DFT results

reaction Ru(PhEt)(chd)* → Ru(PhEt)* + chd* on Ru(0001) precovered with 1.3 PhEt per nm², 1.59 nm² cell, PhEt: ethylbenzene, chd: 1,3-cyclohexadiene by RPBE//rev-vdW-DF2 (remark: the path may rise further; only an estimate, as no saddle converged; the reactant is unbound in this method, so this means little) → activation energy from the adsorbed reactant 1.23 eV
a-In–Ga–Zn–O with cation ratio In:Ga:Zn = 1:2:1, O atom (of a hydroxyl; neighbours Zn at 1.92 Å (which has 4 O), Zn at 1.99 Å (5 O); H at 0.964 Å; 0.96 Å from the defect) at interstitial H (charge +1; as a hydroxyl; nearest metals Zn at 2.4 Å, Zn at 2.5 Å, Zn at 2.7 Å, Ga at 3.1 Å and Ga at 3.1 Å) by LAK ΔSCF on r2SCAN geometries (remark: a learned potential made the glass; without the cell's charged background, about 0.2 eV higher per unit of positive charge) → XPS chemical shift ΔE$_{b}$ of the O 1s level relative to its mean in the defect-free film 1.46 eV
gas-phase reaction Si(NHiPr)(OMe)3 → Si(NH2)(OMe)3 + propene by r2SCAN-D4//PBE0-D3(BJ) (remark: not checked against measurements) → ΔH‡ (298 K), one step 288.9 kJ mol⁻¹
pristine Mo(110), reaction Si(nPr)(OMe)3 → Si(nPr)(OMe)2* + OMe* (Si(nPr)(OMe)3 = trimethoxy(propyl)silane), 1.12 nm² cell by r2SCAN+rVV10 → d$_{TS}$(Si–O) of the bond cleaved in the reaction 2.57 Å, lower bound on the imaginary frequency along the reaction coordinate at the transition state 136 cm^-1, ZPE correction to the transition-state energy, relative to the separated reactants -0.05 eV
NiAl in Pm-3m, free-standing 0.4 nm thick (110) film, 2 atomic layers, 300 K, current along [1-10] by RPBE on rescaled r2SCAN geometries (remark: not checked against measurements) → Sharvin conductance per width G$_{Sh}$/W at a Fermi-level offset of -0.2 eV 7.14 G₀/nm, Sharvin conductance per width G$_{Sh}$/W at a Fermi-level offset of -0.1 eV 7.44 G₀/nm, Sharvin conductance per width G$_{Sh}$/W at a Fermi-level offset of +0.1 eV 6.96 G₀/nm, Sharvin conductance per width G$_{Sh}$/W at a Fermi-level offset of +0.2 eV 6.57 G₀/nm
hexagonal niobium disilicide in P6$_{2}$22, free-standing (0001) slab, 0.66 nm thick,, 3 atomic layers, 300 K, current along [11-20] by PBEsol + non-self-consistent spin-orbit coupling on rescaled r2SCAN geometries (remark: not checked against measurements) → Sharvin conductance per unit width 5.16 G₀/nm, Sharvin conductance per unit area 0.610 ×10¹⁵ S/m², ballistic G/A as a fraction of the bulk value 1.69, bulk-normalized conductivity (CRTA, same τ as bulk) 1.44
an extra Mo atom in hydrogenated amorphous silicon carbonitride (SiCN:H) with 39% H, charge +3, Fermi level at mid-gap, mean over cells' lowest sites by DFT-r2SCAN (remark: not checked against measurements; the glass is a bond-switching model; the glass settled further in some cells) → incorporation energy with respect to bulk Mo 7.74 eV, insertion energy relative to an isolated Mo atom 2.13 eV
gas-phase ion-pair formation e⁻ + MeCH=NH → CH2CHNH⁺ (rearranged) + H⁻ + e⁻, parent molecule: ethanimine by PBE0-D3(BJ)//ωB97X-D3(BJ) (remark: not checked against measurements) → minimum energy thermochemically required for the reaction at 0 K 11.34 eV
amorphous In-Ga oxide (In:Ga = 1:1), In atom (bonded to 5 O; 3.31 Å from the defect) at interstitial H (charge -1; as a hydroxyl; nearest metals In at 2.7 Å, In at 2.7 Å, Ga at 2.9 Å, In at 3.0 Å and In at 3.0 Å) by HSE06 on r2SCAN geometries (remark: such values missed their lab check, which had only other elements; a learned potential made the glass; metals trap two of the electrons, and in HSE06 such forms are almost never as stable as charge +1) → ¹¹⁵In nuclear quadrupole coupling constant (C_Q) 186 MHz
gas-phase reaction Si(NHEt)(OMe)3 → Si(OMe)3 + NHEt by r2SCAN-D4//PBE0-D3(BJ) (remark: not checked against measurements) → bond strength as the dissociation enthalpy at T = 298 K 419.4 kJ mol⁻¹
CH$_{3}$CH(CH$_{2}$)CH$_{3}$ transfer from adsorbed Ru(CH$_{3}$CH(CH$_{2}$)CH$_{3}$)Cl(CO)$_{3}$ to the Al-terminated RuAl(100) surface to leave adsorbed RuCl(CO)$_{3}$ by rev-vdW-DF2 (remark: this method missed its lab check) → activation energy from the adsorbed reactant 0.51 eV
polar orthorhombic (Pca21) Hf$_{0.5}$Zr$_{0.5}$O$_{2}$ with Ti on 18.8% of the cation sites, stress-free, one quasi-random Hf13Zr13Ti6O64 cell, uniform polarization reversal with oxygen crossing the cation planes, through Pbcm by r2SCAN+rVV10 (remark: not checked against measurements) → polarisation switching barrier 105.6 meV per formula unit, energy of the switched state relative to the initial state, with the dopant sites unchanged -1.1 meV per formula unit, ½ΔP on switching, c-axis component 71.5 μC cm⁻²
cod adsorbed on Ir(111), cod: 1,5-cyclooctadiene by rev-vdW-DF2 → shortest C–Ir bond length between adsorbate and surface 2.16 Å, maximum C-C bond length within the adsorbate 1.53 Å
layered hexagonal (held flat) Al0.67Sc0.33N with B on 16.7% of the cation sites, clamped to the wurtzite phase's (0001) plane at +2% biaxial strain, one quasi-random Al24Sc16B8N48 cell by r2SCAN+rVV10 (remark: the same calculation in HSE06 missed its lab check) → theoretical band gap (counting any defect levels) 2.01 eV
gas-phase dissociative ionization e⁻ + Cu(vtms) → Cu + SiMe3(vinyl)⁺ + 2 e⁻, vtms: vinyltrimethylsilane by r2SCAN-D4//ωB97X-D3(BJ) (remark: not checked against measurements) → minimum energy thermochemically required for the reaction at 0 K 9.47 eV
NMe3 adsorbed on bare Cu(111), coverage 1.14 per nm², intact by r2SCAN+rVV10 (remark: this method missed its lab check) → E$_{slab}$+ads − E$_{slab}$ − E$_{ads}$,free -1.04 eV